{"compound": "monoclinic AuInS", "space_group": "P21/c", "method": "r²SCAN shifted to the HSE06 gap", "index of refraction at 589 nm almost perpendicular to the ab-plane": 3.18, "refractive index n along [010] at λ = 589 nm": 4.92, "principal refractive index at 589 nm (5° from a)": 4.85}
{"compound": "hexagonal FrNpTe2", "space_group": "P63/mmc", "method": "r²SCAN+rVV10", "absolute value of the spin moment μ_S at the Np site (SOC included) [μ_B]": 3.73, "spin contribution to the total magnetic moment with SOC [μB per formula unit]": 3.88}
{"compound": "CsSnIF2", "space_group": "Pm", "method": "r²SCAN+rVV10", "electron effective mass m* [m0]": 0.85}
{"compound": "Mg8CuIn2", "space_group": "Immm", "method": "r²SCAN", "real relative permittivity (n² − k²) at 633 nm": -28, "imaginary part of the dielectric constant at a wavelength of 633 nm": 32}
{"compound": "Ca4GeN4", "space_group": "P21/c", "method": "HSE", "computed bandgap energy [eV]": 2.46}
{"compound": "orthorhombic Sc3SiC3", "space_group": "Cmcm", "method": "r²SCAN", "shear modulus μ [GPa]": 98.4, "modulus of elasticity in tension [GPa]": 242, "Poisson ratio": 0.23, "density [g/cm^3]": 3.56, "bulk modulus −V(∂P/∂V) [GPa]": 149, "universal anisotropy index A^U": 0.14}
{"compound": "orthorhombic RhPt3", "space_group": "Cmmm", "method": "r²SCAN", "magnetic moment on the rhodium atom [μ_B]": 0.80}
{"compound": "hexagonal Hf5Sn4", "space_group": "P63/mcm", "method": "r²SCAN", "bulk elastic modulus [GPa]": 119}
{"compound": "orthorhombic BaRh2Ge4S6", "space_group": "Pbca", "method": "r²SCAN shifted to the HSE06 gap", "a-axis refractive index at 589 nm": 4.22, "refractive index n along [010] at λ = 589 nm": 3.73, "refractive index at 589 nm for light polarized along c": 3.70}
{"compound": "Ir4PdB4", "space_group": "P-1", "method": "r²SCAN", "interband ε_2 at 0.5 eV": 46, "interband ε_2 at 0.75 eV": 38, "interband ε_2 at 1 eV": 24, "interband ε_2 at 1.25 eV": 21, "interband ε_2 at 1.5 eV": 18, "interband ε_2 at 2 eV": 17}
{"compound": "monoclinic Ba2GaTe4", "space_group": "P21/m", "method": "r²SCAN+rVV10", "DOS at the Fermi level (SOC included) [per eV per atom]": 0.07}
{"compound": "orthorhombic ScZr3Ir4", "space_group": "Pmmm", "method": "r²SCAN", "shear modulus μ [GPa]": 54.8, "modulus of elasticity in tension [GPa]": 150, "Poisson ratio": 0.37, "density [g/cm^3]": 12.9, "bulk modulus −V(∂P/∂V) [GPa]": 195, "universal anisotropy index A^U": 0.14}